Calculations on monoclinic Bi2Pt2Rb3CsSb2 in No. 8 (2 + 2 superlattice) with hybrid DFT (HSE06) yield a mean Bi–neighbor distance (3 nearest neighbors) of 2.817 Å and a mean Sb–neighbor distance (3 nearest neighbors) of 2.704 Å.
Calculations on monoclinic Bi2Sn4RbCs3Sb2 in No. 8 (1 + 1 superlattice) with DFT (r2SCAN) yield a mean Bi–neighbor distance (3 nearest neighbors) of 3.001 Å and a mean Sb–neighbor distance (3 nearest neighbors) of 2.960 Å.
With r2SCAN+D3(BJ), we obtain for monoclinic Ge2BiAsSe2 in No. 8 (1 + 1 superlattice) a mean Bi–neighbor distance (3 nearest neighbors) of 2.741 Å and a mean As–neighbor distance (3 nearest neighbors) of 2.603 Å.